Calculated properties

Formula; Symmetry; Method; Debye characteristic temperature from elastic data [K]; lab value
monoclinic Ag₅ScF₈; C2/m, No. 12; r²SCAN; 150.5; -
orthorhombic Zr₂Nb₂CN₃; Cmmm, No. 65; PBEsol; 683.2; -
monoclinic WMoSiGe₃; Cm, No. 8; HSEsol; 572.5; -
orthorhombic Ag₂Se; Pnma, No. 62; r²SCAN; 171.6; Ag2Se (P212121): Debye temperature 141 K (298 K)
monoclinic Mg₂Hg₂ZnS₅; Cm, No. 8; HSE06; 247.6; -
trigonal YTlGeBr₆; P312, No. 149; LDA; 120.3; -
tetragonal Be₂SeTe; I4̄2d, No. 122; r²SCAN; 391.4; -
LaPdSn; P63/mmc; r²SCAN; 208.6; -
hexagonal SrIrZn; P6̄m2, No. 187; HSE06; 214.8; -
tetragonal Ba₂SrIn; P4mm, No. 99; HSE06; 122.4; -
hexagonal CaCdAsH; P6₃mc, No. 186; PBEsol+D3(BJ)-ATM; 335.7; -
rhombohedral Ba₂AgAs; R3̄m, No. 166; LDA; 157.7; -
BaLaIn2; P4/mmm; HSE06; 177.3; -
cubic SrLaFe₂O₆; Fm3̄m, No. 225; SevenNet-l3i5 (machine-learned potential); 445.9; -
orthorhombic PbGe₅Si₂; Pmm2, No. 25; PBEsol; 315.7; -
orthorhombic RuIr₂Zn₆Pd₃; Cmmm, No. 65; PET-MAD-S 1.6 (machine-learned potential); 308.3; -